MAX-phase CGaTa2 was studied in WC, where its theoretical E_gap equals 0.00 eV.
Within HLE17, the Ca-Ni-Sn compound CaNiSn [P4/nmm] ([001] axis strained uniaxially by +1%) is found to have a theoretical E_gap of 0.00 eV.
Within PBEsol+DMFT, CsTlRuBr6 (cesium thallium ruthenium bromide) [I-4m2] is found to have a theoretical E_gap of 0.36 eV.
Within HSE06+D3(BJ), ScSeCl7 [P1] (on the lattice of AlSeCl7) is found to have a theoretical E_gap of 4.17 eV.
Ca2ZrPt7P3 (calcium zirconium platinum phosphide) [I-4m2] was studied in HSE06 hybrid DFT, where its theoretical E_gap equals 0.00 eV.
Within HSE06 hybrid DFT, Cu2MnTiS4 (copper manganese titanium sulfide) [Fmm2] (in the unit cell of Cu2MnZrS4) is found to have a theoretical E_gap of 1.98 eV.
Within GGA-PBEsol, AlAs3In5N3 [P3m1] (sheared by +4.5% between the [0001] and [11-20] axes) is found to have a theoretical E_gap of 0.00 eV.
Within rev-vdW-DF2, Hf3S5Te [P3m1] is found to have a theoretical E_gap of 0.00 eV.